Computed values

With r2SCAN, harmonic, we obtain for HfZnAl₂ (space group P4/mmm) a lowest optical phonon at Γ (negative if imaginary) by r2SCAN of 131 cm⁻¹, a highest phonon at Γ without the LO shift by r2SCAN of 332 cm⁻¹, a lowest phonon among the waves that double the cell (negative if imaginary) by r2SCAN of 101 cm⁻¹, a most imaginary phonon (negative, or 0 if there is none) by r2SCAN of 0 cm⁻¹, a top of the phonon spectrum by r2SCAN of 360 cm⁻¹ and a mean phonon frequency by r2SCAN of 206 cm⁻¹.

With r2SCAN+rVV10, we obtain for beryllium metaphosphate (BeP₂O₆) (space group P4₃2₁2) (remark: without LO-TO splitting) a highest zone-center phonon of 1404 cm⁻¹.

With r2SCAN meta-GGA, we obtain for Cu₂AuTaSe₄ (space group P-42m) a hole mass in the heaviest direction of 0.944 mₑ and a holes' distance to the next band at their edge of 0.00 eV.

Calculations on magnesium fluoride (MgF₂) (space group I4/m) with r2SCAN+rVV10 yield a lowest optical vibration at Γ of 117 cm⁻¹ and a highest vibration at Γ, with the longitudinal shift of 608 cm⁻¹.

With r2SCAN meta-GGA, we obtain for CsScTi₂O₆ (space group Imm2) a volume of 15.1 Å³ per atom.

With r2SCAN meta-GGA, we obtain for Pd₃CuH₂ (space group P-4m2) a formation energy of -0.11 eV per atom.

Calculations on YTh₂TaO₈ (space group P2/c) with a calculation of effective masses (r2SCAN on HSE06's structure, without spin-orbit coupling) yield a mean hole mass in r2SCAN of 1.97 mₑ, a density-of-states mass of the electrons of 7.07 mₑ, an electron mass in the lightest direction of 1.98 mₑ, an electrons' distance to the next band at their edge of 0.31 eV, a density-of-states mass of the holes of 2.76 mₑ and a hole mass in the lightest direction of 1.27 mₑ.

With r2SCAN meta-GGA, we obtain for Ho2Ge2O7 (space group P41212) (remark: 4f moments left out) a magnetic moment of 0.00 μB per atom.

With r2SCAN meta-GGA, we obtain for TlLuZrF₁₀ (space group P2₁) an electronic permittivity of 2.24, a lowest optical vibration at Γ of 27 cm⁻¹ and a highest vibration at Γ, with the longitudinal shift of 603 cm⁻¹.

Calculations on LuAgSe2 (space group R3m) with at 0 K, r2SCAN+rVV10 yield a largest clamped Pockels coefficient r of 2.79 pm/V, a clamped n³r in the best direction of 53.7 pm/V and a largest clamped n³r over the permittivity along the field of 3.88 pm/V.

Calculations on Li₅Zn₂Al₅H₄ (space group R-3m) with r2SCAN+rVV10 yield a highest plasma frequency of any direction of 6.95 eV and a difference between the highest and the lowest plasma frequency of 6.19 eV.

With r2SCAN meta-GGA, we obtain for NiSeS (space group P2₁3) a computed least direct gap of 0.82 eV.

With DFT (PBEsol), we obtain for HfTaAlC (space group P-6m2) a ratio of the highest to the lowest resistivity by direction of 1.39, a phonon-limited resistivity at 300 K along the best direction of 23.37 μΩ cm, a resistivity at 300 K of a square wire 8 nm wide of 40.9 μΩ cm, a Drude lifetime of the electrons at 300 K of 15.8 fs, a plasma energy in PBEsol of 3.46 eV and a phonon-limited resistivity at 77 K by Ziman's formula of 3.27 μΩ cm.

Calculations on thallium hexachlorostannate (Tl₂SnCl₆) (space group Fm-3m) (temperature: 600, doping: 21) with a relaxation time of 10 fs in r2SCAN with spin-orbit coupling yield a peak power factor with electrons at 600 K for 10 fs of 7.3 μW/(cm K²) and a peak power factor with holes at 600 K for 10 fs of 63.9 μW/(cm K²).

With r2SCAN meta-GGA, we obtain for CHAsO (space group Pmn2₁) a magnetic moment of 0.00 μB per atom.

Calculations on Li₂PoO₃ (space group C2/c) with r2SCAN meta-GGA yield an electronic permittivity of 5.62, a lowest optical vibration of -134 cm⁻¹ and a highest vibration at Γ, with the longitudinal shift of 652 cm⁻¹.